First-principles data

* Rh2PdAl [I4/mmm]: r2SCAN in-plane ρλ product 8.316 10⁻¹⁶ Ω m², bulk resistivity × MFP, c direction 12.36 10⁻¹⁶ Ω m²
* L10 PtPd [P4/mmm]: PBEsol in-plane ρλ product 3.905 10⁻¹⁶ Ω m², bulk resistivity × MFP, c direction 4.200 10⁻¹⁶ Ω m², energy relative to the CuPt-type phase 6.15 meV per atom
* Lu2AsTe [R3m]: r2SCAN in-plane ρλ product 17.37 10⁻¹⁶ Ω m², bulk resistivity × MFP, c direction 77.07 10⁻¹⁶ Ω m²
* Nb [Im-3m], -0.75% uniaxial strain along [001]: vdW-DF2 in-plane ρλ product 4.132 10⁻¹⁶ Ω m², bulk resistivity × MFP, c direction 4.060 10⁻¹⁶ Ω m², E(ε) − E(0) 0.527 meV per atom, σ (uniaxial, tension positive) -0.932 GPa
* LaCuNiP₂ [I4̄m2]: PBEsol in-plane ρλ product 14.09 10⁻¹⁶ Ω m², bulk resistivity × MFP, c direction 11.61 10⁻¹⁶ Ω m², Poisson's ratio νH in the Hill approximation 0.317, polycrystalline P-wave velocity 5.040 km s⁻¹, polycrystalline transverse sound velocity 2.607 km s⁻¹, θD from elastic constants 346.5 K
* YW2Si2C [P4/mmm]: PBEsol in-plane ρλ product 13.65 10⁻¹⁶ Ω m², bulk resistivity × MFP, c direction 15.91 10⁻¹⁶ Ω m², Poisson's ratio νH in the Hill approximation 0.291, polycrystalline P-wave velocity 5.922 km s⁻¹, polycrystalline transverse sound velocity 3.214 km s⁻¹, θD from elastic constants 429.6 K
* IrCu₂Zn [I4/mmm], fixed IrRh₂Zn cell: PBEsol in-plane ρλ product 11.32 10⁻¹⁶ Ω m², bulk resistivity × MFP, c direction 10.58 10⁻¹⁶ Ω m²
* BaIrNiAg [R3m]: r2SCAN in-plane ρλ product 21.11 10⁻¹⁶ Ω m², bulk resistivity × MFP, c direction 80.86 10⁻¹⁶ Ω m²
* CaPtGeSi₂ [I4mm]: PBEsol in-plane ρλ product 17.54 10⁻¹⁶ Ω m², bulk resistivity × MFP, c direction 21.15 10⁻¹⁶ Ω m², Poisson's ratio νH in the Hill approximation 0.328, polycrystalline P-wave velocity 4.879 km s⁻¹, polycrystalline transverse sound velocity 2.468 km s⁻¹, θD from elastic constants 313.6 K
* YZrN2 [P4/mmm]: r²SCAN+D3(BJ) in-plane ρλ product 12.08 10⁻¹⁶ Ω m², bulk resistivity × MFP, c direction 12.52 10⁻¹⁶ Ω m²
* YTiZr [P3m1], fixed YScZr cell: PBEsol in-plane ρλ product 9.972 10⁻¹⁶ Ω m², bulk resistivity × MFP, c direction 13.01 10⁻¹⁶ Ω m²
* SrPdAg₄ [P6̄m2]: PBEsol in-plane ρλ product 17.00 10⁻¹⁶ Ω m², bulk resistivity × MFP, c direction 12.90 10⁻¹⁶ Ω m², Poisson's ratio νH in the Hill approximation 0.314, polycrystalline P-wave velocity 4.005 km s⁻¹, polycrystalline transverse sound velocity 2.084 km s⁻¹, θD from elastic constants 255.2 K
* Pd₂In [R3m]: PBEsol in-plane ρλ product 9.512 10⁻¹⁶ Ω m², bulk resistivity × MFP, c direction 11.47 10⁻¹⁶ Ω m², Poisson's ratio νH in the Hill approximation 0.387, polycrystalline P-wave velocity 4.103 km s⁻¹, polycrystalline transverse sound velocity 1.764 km s⁻¹, θD from elastic constants 232.4 K
* hcp titanium, -2% [0001] uniaxial strain: PBEsol in-plane ρλ product 11.62 10⁻¹⁶ Ω m², bulk resistivity × MFP, c direction 10.31 10⁻¹⁶ Ω m², E(ε) − E(0) 2.677 meV per atom, σ (uniaxial, tension positive) -3.010 GPa
* BaLaAu2Zn2 [P-3m1]: PBEsol in-plane ρλ product 13.22 10⁻¹⁶ Ω m², bulk resistivity × MFP, c direction 37.02 10⁻¹⁶ Ω m², Poisson's ratio νH in the Hill approximation 0.360, polycrystalline P-wave velocity 2.986 km s⁻¹, polycrystalline transverse sound velocity 1.397 km s⁻¹, θD from elastic constants 161.0 K
* ordered Hf₀.₅Ti₀.₅Mo [P4/mmm]: r2SCAN in-plane ρλ product 4.913 10⁻¹⁶ Ω m², bulk resistivity × MFP, c direction 5.115 10⁻¹⁶ Ω m²
* Zr₂CO [R3m], fixed Ti₂CO cell: PBEsol in-plane ρλ product 18.46 10⁻¹⁶ Ω m², bulk resistivity × MFP, c direction 29.83 10⁻¹⁶ Ω m²
* hexagonal close-packed aluminum: r2SCAN in-plane ρλ product 5.135 10⁻¹⁶ Ω m², bulk resistivity × MFP, c direction 4.597 10⁻¹⁶ Ω m², energy relative to fcc 41.73 meV per atom
* In [I4/mmm]: r2SCAN in-plane ρλ product 7.782 10⁻¹⁶ Ω m², bulk resistivity × MFP, c direction 6.933 10⁻¹⁶ Ω m²
* ScZn₂Sb [I4/mmm], fixed ScAu₂Sb cell: PBEsol in-plane ρλ product 9.906 10⁻¹⁶ Ω m², bulk resistivity × MFP, c direction 7.752 10⁻¹⁶ Ω m²
* rock-salt hafnium nitride, under biaxial strain of +2% in the (111) plane: MS-PBEl in-plane ρλ product 6.825 10⁻¹⁶ Ω m², bulk resistivity × MFP, c direction 7.009 10⁻¹⁶ Ω m², E(ε) − E(0) 13.29 meV per atom, average in-plane normal stress (+ tensile, − compressive) 9.246 GPa
* Sc2AlGa [P4/mmm]: r2SCAN in-plane ρλ product 19.00 10⁻¹⁶ Ω m², bulk resistivity × MFP, c direction 18.87 10⁻¹⁶ Ω m²
* Hf₂CSn [R3̄m]: PBEsol in-plane ρλ product 9.520 10⁻¹⁶ Ω m², bulk resistivity × MFP, c direction 27.65 10⁻¹⁶ Ω m²
* HfTaNb [I4mm]: LDA in-plane ρλ product 5.372 10⁻¹⁶ Ω m², bulk resistivity × MFP, c direction 8.314 10⁻¹⁶ Ω m²